* methylated amorphous SiO2 (a model of SiOCH), with 2.8 Si-CH3 and 1.4 OH per nm², tris(acetylacetonato)ruthenium adsorbed on a full inhibitor layer of bis(dimethylamino)dimethylsilane (bound by SiMe2(NMe2)2 + H* → SiC4H12N* + C2H7N; 0.7 per nm²), 1.45 nm² cell: r2SCAN+rVV10 (remark: not checked against measurements; crowded by its periodic images; one patch of a glass that a learned potential made; the slab may have a lower form) molecular adsorption energy (negative if bound) -1.05 eV
* Ru(0001) (clean surface), H2O adsorbed on a full inhibitor layer of hexanethiol (bound by HexSH → C6H13S* + ½ H2; 5.7 per nm²), 1.57 nm² supercell: optB88-vdW//r2SCAN+rVV10 (remark: r2SCAN+rVV10 missed its lab check on layers' densities and losses) molecular adsorption energy (negative if bound) -0.25 eV
* W(110) (clean surface), MoCl5 adsorbed on a full inhibitor layer of 1,3-diisopropylimidazol-2-ylidene (bound by IiPr → C9H15N2* + ½ H2; 1.3 per nm²), 1.48 nm² supercell: rev-vdW-DF2//r2SCAN+rVV10 (remark: not checked against measurements; the inhibitors move aside, over an unknown barrier) molecular adsorption energy (negative if bound) -5.68 eV
* β-Si3N4(0001) surface with OH and NH densities of 6.0 and 6.0 nm⁻², respectively, pyridine adsorbed, 1.50 nm² supercell: optB88-vdW//r2SCAN+rVV10 (remark: not checked against measurements; the slab has a lower form) molecular adsorption energy (negative if bound) -0.89 eV